Computed values

Calculations on BaBiPSr2 (space group P4/mmm) with HSE06 (remark: doubtful: it includes the strain energy of another functional's geometry) yield a formation energy of -1.02 eV/atom.

Calculations on Li5AsO5 (space group C2/m) with PBEsol yield a formation energy of -1.90 eV/atom.

With PET-OMat-S (machine-learned potential), we obtain for Cr2GeMo (space group Ama2) a formation energy of -0.06 eV/atom.

With OFR2, we obtain for Cu3Ta2 (space group I4/mmm) a formation energy of 0.11 eV/atom.

Calculations on CdCu3HfO6 (space group R3m) with PBEsol yield a formation energy of -1.14 eV/atom.

Calculations on CuHf6Mo (space group Pmmm) with MACE-MPA-0 (machine-learned potential) yield a formation energy of -0.05 eV/atom.

With HSE06, we obtain for Cu15Pt (space group P-6m2) a formation energy of -0.03 eV/atom.

Calculations on AgTe2Y (space group P-3m1) with PET-OMat-S+D3(BJ) (machine-learned potential) yield a formation energy of -0.91 eV/atom.